{"compound": "AgScSTe", "space_group": "Pmm2", "method": "PET-OMat-S+D3(BJ) (machine-learned potential)", "average volume per atom [Å3/atom]": 22.2}